{"compound": "zinc-blende GaAs", "space_group": "F-43m", "system": "As on Ga's site next to interstitial H, net spin 1 μB at charge 0 and 0 μB at charge -1", "method": "r2SCAN", "remark": "one charge is never the lowest (negative U); this method missed its lab check", "(0/-) acceptor level above the valence band [eV]": 0.85, "(0/-) acceptor level below the conduction band [eV]": 0.11}
{"compound": "YAG (Y3Al5O12)", "system": "Cu on the Al site, site 16a, first coordination shell 6 × O, average site–O distance 1.92 Å", "method": "DD-RSH-CAM", "remark": "less sure for a partly filled d or f shell; the host's gap may be too wide; this method missed its lab check", "(+/0) donor level above the valence band [eV]": 1.37, "(+/0) donor level below the conduction band [eV]": 6.71, "(0/-) acceptor level above the valence band [eV]": 3.22, "(0/-) acceptor level below the conduction band [eV]": 4.86, "(-/2-) double acceptor level above the valence band [eV]": 7.26, "(-/2-) double acceptor level below the conduction band [eV]": 0.82}
{"compound": "Al4Sb3As", "space_group": "P-43m", "system": "Na on Al's site, an ordered alloy", "method": "G₀W₀@r2SCAN + r2SCAN+rVV10 relaxation energies", "remark": "spin-orbit coupling matters here, and is left out; not converged with the cell's size; not checked against measurements", "(-/2-) double acceptor level above the valence band [eV]": 0.74}
{"compound": "4H-SiC", "space_group": "P63mc", "system": "Be on Si's site next to Mg on Si's site, on the hexagonal site of Si and the hexagonal site of Si, net spin 2 μB at charge 0 and 1 μB at charge -1, in a metastable form at charge -1", "method": "DD-r2SCAN", "remark": "the spin is unsure", "(0/-) acceptor level above the valence band [eV]": 0.86, "(0/-) acceptor level below the conduction band [eV]": 2.65}
{"compound": "zinc-blende GaP", "space_group": "#216", "system": "Sn on the P site, most favourable atomic arrangement for each defect charge", "method": "r2SCAN", "remark": "the spin is unsure; not checked against measurements", "(+/0) donor level above the valence band [eV]": 0.04, "pressure coefficient of ε(+1/0) − E_V [meV/GPa]": -5, "pressure coefficient of the (+1/0) transition level relative to the conduction band, as depth below the CBM [meV/GPa]": -14, "observed": "GaP (zincblende, F-43m): defect level below the conduction band 65 meV (for Sn, donor)"}
{"compound": "an extra Co atom in amorphous SiO2 with one OH group to six Si", "system": "mean over cells' lowest sites", "method": "HSE06 on r2SCAN geometries", "remark": "not checked against measurements; the glass is a bond-switching model; charge or spin leaves the guest in some cells; an electronic state is unsure; inside a band", "(3+/2+) triple donor level above the valence band [eV]": -1.05}
{"compound": "cubic SrTiO3", "space_group": "#221", "system": "Ag on the Ti site", "method": "r2SCAN with HSE06 band edges", "remark": "less sure for a partly filled d or f shell; the host's gap is unsure", "(-/2-) double acceptor level above the valence band [eV]": 1.86, "(-/2-) double acceptor level below the conduction band [eV]": 1.47, "(2-/3-) triple acceptor level above the valence band [eV]": 2.40, "(2-/3-) triple acceptor level below the conduction band [eV]": 0.93}
{"compound": "cubic C", "space_group": "#227", "system": "Au at a substitutional site, total spin moment of 3 μB in the 0 charge state and 2 μB in the -1 charge state", "method": "r2SCAN", "remark": "this method missed its lab check", "(0/-) acceptor level above the valence band [eV]": 3.02, "(0/-) acceptor level below the conduction band [eV]": 1.34}
{"compound": "zircon-type ZrSiO4", "system": "P interstitial", "method": "HSE06", "remark": "a lower state may be missing; the host's gap may be too narrow; this method missed its lab check", "(3+/+) transition level above the valence band [eV]": 3.96, "(3+/+) transition level below the conduction band [eV]": 2.50, "(+/-) transition level above the valence band [eV]": 3.99, "(+/-) transition level below the conduction band [eV]": 2.47, "(-/3-) transition level above the valence band [eV]": 5.18, "(-/3-) transition level below the conduction band [eV]": 1.28}
{"compound": "cubic ZnS", "system": "Ag on the Zn site, most favourable atomic arrangement for each defect charge", "method": "r2SCAN", "remark": "not checked against measurements", "(0/-) acceptor level above the valence band [eV]": 0.41, "pressure coefficient of ε(0/-1) − E_V [meV/GPa]": 1, "pressure coefficient of the (0/-1) transition level relative to the conduction band, as depth below the CBM [meV/GPa]": 57, "observed": "ZnS (phase not stated): defect level above the valence band 0.8 eV (for Ag, acceptor, approximate)"}
{"compound": "m-ZrO2", "system": "N interstitial, total spin moment of 1 μB in the -2 charge state and 0 μB in the -3 charge state", "method": "HSE06", "remark": "one charge is never the lowest (negative U)", "(2-/3-) triple acceptor level above the valence band [eV]": 2.91, "(2-/3-) triple acceptor level below the conduction band [eV]": 2.38}
{"compound": "rhombohedral YOF", "system": "Pt on the Y site", "method": "r2SCAN with HSE06 band edges", "remark": "spin-orbit coupling matters here, and is left out; less sure for a partly filled d or f shell; the host's gap may be too narrow", "(-/3-) transition level above the valence band [eV]": 4.56, "(-/3-) transition level below the conduction band [eV]": 2.08}
{"compound": "beta-Ga2O3", "space_group": "C2/m", "system": "P on O's site, on the O site with 3 Ga neighbours at a mean 1.87 Å, net spin 1 μB at charge +2 and 0 μB at charge +1, in a metastable form at charge +2", "method": "DD-r2SCAN", "remark": "one charge is never the lowest (negative U)", "(2+/+) double donor level above the valence band [eV]": 1.71, "(2+/+) double donor level below the conduction band [eV]": 3.83}
{"compound": "wurtzite AlN", "space_group": "#186", "system": "Y on the Al site complexed with Sc on the Al site, most favourable atomic arrangement for each defect charge", "method": "HSE06", "remark": "its two charges lie on unlike sites or axes; not checked against measurements", "(0/-) acceptor level above the valence band [eV]": 5.34, "pressure coefficient of ε(0/-1) − E_V [meV/GPa]": 18, "pressure coefficient of the (0/-1) transition level relative to the conduction band, as depth below the CBM [meV/GPa]": 26}
{"compound": "hexagonal La2O3", "space_group": "P-3m1", "system": "N on O's site, net spin 1 μB at charge +6 and 0 μB at charge +5, in a metastable form at charge +5", "method": "HSE06", "remark": "it has rearranged away from the named sites; one charge is never the lowest (negative U); an unsure charge correction; the host itself traps this carrier about as well", "(6+/5+) transition level above the valence band [eV]": 0.66, "(6+/5+) transition level below the conduction band [eV]": 4.58}
{"compound": "paraguanajuatite (Bi2Se3)", "system": "Sr on the Bi site", "method": "DD-RSH-CAM + a hydrogenic model with r2SCAN's band mass", "remark": "spin-orbit coupling matters here, and is left out; this method missed its lab check", "(0/-) acceptor level above the valence band [eV]": 0.00, "(0/-) acceptor level below the conduction band [eV]": 0.75}
{"compound": "anatase TiO2", "system": "Er on the Ti site", "method": "HSE06", "remark": "the carriers may be the host's own; a charge may not be stable; the host's gap is unsure; not checked against measurements; 4f levels left out", "(3+/+) transition level above the valence band [eV]": 0.64, "(3+/+) transition level below the conduction band [eV]": 3.03}
{"compound": "normal spinel MgAl2O4", "system": "Ta interstitial", "method": "DD-RSH-CAM", "remark": "a lower state may be missing; spin-orbit coupling matters here, and is left out; less sure for a partly filled d or f shell; an unsure finite-size correction; the host's gap may be too wide; this method missed its lab check", "(5+/4+) transition level above the valence band [eV]": 3.87, "(5+/4+) transition level below the conduction band [eV]": 5.37}
{"compound": "rhombohedral Sb2Te3", "space_group": "R-3m", "system": "Re on Sb's site", "method": "DD-RSH-CAM", "remark": "an unsure finite-size correction; spin-orbit coupling matters here, and is left out; less sure for a partly filled d or f shell; a lower state may be missing; this method missed its lab check", "(+/0) donor level above the valence band [eV]": 0.19, "(+/0) donor level below the conduction band [eV]": 0.09}
{"compound": "β-Si3N4", "space_group": "#176", "system": "vacant N site complexed with O on the N site, first N site 3-coordinate by Si, mean 1.73 Å, second N site 3-coordinate by Si, mean 1.74 Å, spin-only moments 0 μB (charge +2) and 1 μB (charge +1), charge +1 in a higher-lying local minimum", "method": "DD-r2SCAN", "remark": "one charge is never the lowest (negative U); the pair isn't bound at some charges", "(2+/+) double donor level above the valence band [eV]": 3.62, "(2+/+) double donor level below the conduction band [eV]": 3.34}
{"compound": "Ag interstitial in a-Si3N4", "system": "average of the lowest-energy sites of the cells", "method": "HSE06 on r2SCAN geometries", "remark": "not checked against measurements; a learned potential made the glass; the guest binds to a flaw of the glass in some cells; charge or spin leaves the guest in some cells", "(2+/+) double donor level above the valence band [eV]": 0.04}
{"compound": "cubic ordered Mg0.25Zn0.75Se", "space_group": "#215", "system": "Si interstitial, ordered alloy", "method": "G₀W₀@r2SCAN + r2SCAN relaxation energies", "remark": "a lower state may be missing; the guest may have taken a host atom's site; an unsure finite-size correction; the host's gap may be too narrow; not converged with the cell's size; not checked against measurements", "(4+/2+) transition level above the valence band [eV]": 0.88}
{"compound": "cubic ordered Ga0.875Al0.125As", "space_group": "#216", "system": "Li interstitial, ordered alloy", "method": "HSE06 + a hydrogenic model with r2SCAN's band mass", "remark": "a lower state may be missing; spin-orbit coupling matters here, and is left out; this method missed its lab check", "(+/0) donor level above the valence band [eV]": 1.48, "(+/0) donor level below the conduction band [eV]": 0.00}
{"compound": "cristobalite-like GeSe2", "space_group": "#122", "system": "N on the Se site", "method": "HSE06", "remark": "a lower state may be missing; a charge may not be stable; the host's gap may be too narrow; not checked against measurements", "(+/0) donor level above the valence band [eV]": 0.11, "(+/0) donor level below the conduction band [eV]": 2.33}